Computed values

compound	symmetry	system	method	remark	result	measured
zeta-Mn2N	Pbcn	ε = +2.4% along [001], all other strain components zero	GGA-PBE	-	density of electronic states g(E) within roughly 0.4 eV on either side of the Fermi level 0.737 states/eV per atom; spin polarisation in the vicinity of the Fermi level 2.41 %; maximum spin magnetic moment on a single atom 1.953 Bohr magnetons; E(ε) − E(0) 5.138 meV per atom; uniaxial stress (+ tensile, − compressive) 7.198 GPa	unstrained Mn2N (orthorhombic, Pbcn): ordered moment = 1.6 μB (for Mn, 120 K)
molybdenum carbide Mo6C5	C2/m	-	r²SCAN	-	density of electronic states g(E) within roughly 0.4 eV on either side of the Fermi level 0.577 states/eV per atom	-
manganese iron boride MnFe7B4	Amm2	at 2.5 gigapascals	optB86b-vdW	-	density of electronic states g(E) within roughly 0.4 eV on either side of the Fermi level 0.928 states/eV per atom; spin polarisation in the vicinity of the Fermi level -1.99 %; maximum spin magnetic moment on a single atom 1.782 Bohr magnetons	-
tungsten molybdenum nitride W5MoN6	P-6m2	(0001) in-plane biaxial strain of +1%	revPBE	-	density of electronic states g(E) within roughly 0.4 eV on either side of the Fermi level 0.554 states/eV per atom	-
Si7C4Ge3	R3m	-	PBE+D2	-	density of electronic states g(E) within roughly 0.4 eV on either side of the Fermi level 0.238 states/eV per atom	-
nickel oxide Ni3O4	Fd-3m	-	GGA-PBEsol	not the ground state; doubtful	density of electronic states g(E) within roughly 0.4 eV on either side of the Fermi level 0.639 states/eV per atom	-
PdSe	P42/m	-	GGA-PBE	doubtful	density of electronic states g(E) within roughly 0.4 eV on either side of the Fermi level 0.253 states/eV per atom	-
mercury nickel oxide HgNiO2	R-3m	in the CdNiO2 lattice	LDA	-	density of electronic states g(E) within roughly 0.4 eV on either side of the Fermi level 0.580 states/eV per atom; maximum spin magnetic moment on a single atom 0.049 Bohr magnetons	-
HfTaAl2 intermetallic	P3m1	-	LDA	-	density of electronic states g(E) within roughly 0.4 eV on either side of the Fermi level 0.812 states/eV per atom	-
BiO2	Fm-3m	-	r²SCAN	-	density of electronic states g(E) within roughly 0.4 eV on either side of the Fermi level 0.561 states/eV per atom	-
Hf5Ge3	P63/mcm	-	GGA-PBEsol	-	density of electronic states g(E) within roughly 0.4 eV on either side of the Fermi level 0.491 states/eV per atom	-
Sr2ZrRuO6	P4/mbm	+2% uniaxial strain along [110]	GGA-PBE	-	density of electronic states g(E) within roughly 0.4 eV on either side of the Fermi level 0.375 states/eV per atom	-
HfWN2	P-6	-2.25% biaxial strain in the (0001) plane	GGA-PBE	-	density of electronic states g(E) within roughly 0.4 eV on either side of the Fermi level 0.150 states/eV per atom; ⟨σ_∥⟩ (tension positive) -14.74 GPa	-
manganese zinc carbide Mn3ZnC	Pm-3m	ferromagnetically ordered	RPBE	-	density of electronic states g(E) within roughly 0.4 eV on either side of the Fermi level 0.717 states/eV per atom; spin polarisation in the vicinity of the Fermi level -33.08 %; maximum spin magnetic moment on a single atom 2.383 Bohr magnetons	Mn3ZnC (cubic, Pm-3m): ordered moment = 1.6 μB (for Mn, ferromagnetic cubic phase, between 233 K and 380 K)
tantalum niobium oxide TaNb3O8	Pmmm	-	revTPSS	-	density of electronic states g(E) within roughly 0.4 eV on either side of the Fermi level 0.456 states/eV per atom	-
tantalum tungsten carbide Ta2WC3	C2/m	at 15 gigapascals	GGA-PBEsol	-	density of electronic states g(E) within roughly 0.4 eV on either side of the Fermi level 0.345 states/eV per atom	-
indium mercury oxide InHgO	Pmmm	at 15 gigapascals	GGA-PBEsol	-	density of electronic states g(E) within roughly 0.4 eV on either side of the Fermi level 0.351 states/eV per atom	-
tantalum tungsten molybdenum sulfide Ta2WMoS8	Cm	(001) in-plane biaxial strain of +0.8%	rev-vdW-DF2	-	density of electronic states g(E) within roughly 0.4 eV on either side of the Fermi level 0.393 states/eV per atom	-
TaNb3Co8	P-4m2	-1% biaxial strain in the (001) plane	LDA	-	density of electronic states g(E) within roughly 0.4 eV on either side of the Fermi level 1.422 states/eV per atom; E(ε) − E(0) 3.376 meV per atom; ⟨σ_∥⟩ (tension positive) -4.460 GPa	-
hafnium titanium aluminum nitride Hf2Ti2AlN3	P-3m1	at 8 gigapascals	PW91	-	density of electronic states g(E) within roughly 0.4 eV on either side of the Fermi level 0.272 states/eV per atom	-
HfCo6Ge4Si2	P-6m2	+2% biaxial strain in the (11-20) plane	GGA-PBEsol	-	density of electronic states g(E) within roughly 0.4 eV on either side of the Fermi level 0.726 states/eV per atom; E(ε) − E(0) 13.13 meV per atom; ⟨σ_∥⟩ (tension positive) 8.286 GPa	-
SnSi7C5Ge3	Pm	(010) in-plane biaxial strain of +1.5%	GFN1-xTB (tight binding)	-	density of electronic states g(E) within roughly 0.4 eV on either side of the Fermi level 0.227 states/eV per atom	-
WGe2SiO8	Immm	(001) in-plane biaxial strain of +1.2%	GGA-PBE	-	density of electronic states g(E) within roughly 0.4 eV on either side of the Fermi level 0.230 states/eV per atom; E(ε) − E(0) 4.109 meV per atom; ⟨σ_∥⟩ (tension positive) 5.773 GPa	-
Ti6Ni7Ga16 intermetallic	Fm-3m	at 4.5 gigapascals	GGA-PBEsol	-	density of electronic states g(E) within roughly 0.4 eV on either side of the Fermi level 0.427 states/eV per atom	-